Computed values

[the study of a defect in HSE06 (with r²SCAN's lattice and size correction)] cubic Dy2O3 (space group Ia-3), substitutional W on the Dy site (remark: 4f levels left out): HSE06 donor charge transition level below the conduction band minimum = 1.55 eV, deepest defect transition level measured from the nearer of the VBM and CBM (HSE06) = 2.55 eV